calcite-type ZnCO₃, Zn vacancy defect (VZn)
functional: r2SCAN with HSE06 band edges
remark: further charges may be stable
number of unpaired electrons in the -1 charge state: 1
number of unpaired electrons in the -2 charge state: 0.00